formula  symmetry  system  functional  remark  result
monoclinic Zr-In compound Zr2In(001) surface  #12  6.9 Å thick film  DFT-HSE06  -  mean density of states in a window of roughly ±0.2 eV centred on E_F 0.567 states/eV per atom
tetragonal Ru-Pt-Ni compound RuPtNi2(100) surface  #119  3.6 Å thick film  HISS  -  mean density of states in a window of roughly ±0.2 eV centred on E_F 0.260 states/eV per atom; spin polarisation near the Fermi level -14.02 %; maximum site-projected spin moment 2.437 μB
calcium ruthenium copper silicide (CaRuCuSi2)  -  film with its surfaces parallel to the (100) planes, approximately 8 Å thick, with La on the outermost Ca sites  BLYP  doubtful  mean density of states in a window of roughly ±0.2 eV centred on E_F 0.521 states/eV per atom
Ti-W compound Ti2W3  -  film with its surfaces parallel to the (0001) planes, roughly 9 Å in thickness, a {111} face of the cubic parent, outermost titanium substituted with tantalum  v2-sregTM  -  mean density of states in a window of roughly ±0.2 eV centred on E_F 0.768 states/eV per atom
tetragonal barium cobalt boride (BaCo2B2)  #139  -  mBEEF  -  mean density of states in a window of roughly ±0.2 eV centred on E_F 0.335 states/eV per atom
Ru2Si  C2/m  (100) surface, 4.9 Å film  DFT-HSE06  -  mean density of states in a window of roughly ±0.2 eV centred on E_F 0.746 states/eV per atom
orthorhombic Mn-Au-Sn compound MnAu2Sn6(001) surface  #71  21.4 Å thick film  optB86b-vdW  -  mean density of states in a window of roughly ±0.2 eV centred on E_F 0.521 states/eV per atom; spin polarisation near the Fermi level -25.90 %; maximum site-projected spin moment 2.710 μB
ScZrIn  I4mm  (100) surface, 8.2 Å film  DFT-r2SCAN  -  mean density of states in a window of roughly ±0.2 eV centred on E_F 1.045 states/eV per atom
orthorhombic hafnium zirconium germanide (HfZrGe2)  #26  -  HISS  -  mean density of states in a window of roughly ±0.2 eV centred on E_F 0.148 states/eV per atom
tetragonal Rh-Al compound Rh5Al(110) surface  #123  7.7 Å thick film  DFT-r2SCAN  -  mean density of states in a window of roughly ±0.2 eV centred on E_F 1.506 states/eV per atom
Pd-Ag-Ga compound Pd2AgGa  -  film with its surfaces parallel to the (110) planes, approximately 8 Å thick, with Cd on the outermost Ag sites  BEEF-vdW  -  mean density of states in a window of roughly ±0.2 eV centred on E_F 0.368 states/eV per atom
tetragonal Mg-Hf-Ir compound MgHf2Ir3(101) surface  #123  12.0 Å thick film  DFT-HSE06  -  mean density of states in a window of roughly ±0.2 eV centred on E_F 0.295 states/eV per atom
rhombohedral Y-Rh-Au compound Y4Rh2Au(10-11) surface  #166  12.4 Å thick film  DFT-PBEsol  -  mean density of states in a window of roughly ±0.2 eV centred on E_F 0.776 states/eV per atom
tetragonal W-Rh compound WRh2(001) surface  #141  11.5 Å thick film  DFT-r2SCAN  -  mean density of states in a window of roughly ±0.2 eV centred on E_F 0.831 states/eV per atom
tetragonal hafnium tantalum tungsten carbide (HfTa3WC5)  #107  (110) facet, 4.5 Å thick film  HSE12s  doubtful  mean density of states in a window of roughly ±0.2 eV centred on E_F 0.363 states/eV per atom
monoclinic iridium tin sulfide (IrSnS4)  #12  nanosheet, 4-layer-thick film  DFT (LDA)  -  mean density of states in a window of roughly ±0.2 eV centred on E_F 0.657 states/eV per atom
BaLaTe2  R-3m  (10-10) surface, 6.7 Å film  DFT-HSE06  -  mean density of states in a window of roughly ±0.2 eV centred on E_F 0.551 states/eV per atom
NbAu2Ag  -  (110) film, about 8 Å thick, with Zn for the outermost Ag  DFT-PBEsol  doubtful  mean density of states in a window of roughly ±0.2 eV centred on E_F 0.837 states/eV per atom
hexagonal Ir-Cu compound IrCu3  #194  -  DFT-r2SCAN  -  mean density of states in a window of roughly ±0.2 eV centred on E_F 0.891 states/eV per atom
tetragonal neptunium palladium silicide (NpPd2Si2)  #139  -  DFT-PBEsol  not the ground state  mean density of states in a window of roughly ±0.2 eV centred on E_F 1.829 states/eV per atom; spin polarisation near the Fermi level 61.59 %; maximum site-projected spin moment 3.411 μB
Cu3Si  Pm-3m  (111) surface, 10.4 Å film  r²SCAN+rVV10  -  mean density of states in a window of roughly ±0.2 eV centred on E_F 0.353 states/eV per atom
IrPt8  I4/mmm  (001) surface, 3.9 Å film  r²SCAN+SOC  -  mean density of states in a window of roughly ±0.2 eV centred on E_F 1.344 states/eV per atom
tetragonal yttrium iridium silicide (YIrSi3)  #107  -  DFT-r2SCAN  -  mean density of states in a window of roughly ±0.2 eV centred on E_F 0.259 states/eV per atom
trigonal hafnium palladium phosphide (HfPd2P2)  #164  -  optB88-vdW  -  mean density of states in a window of roughly ±0.2 eV centred on E_F 0.618 states/eV per atom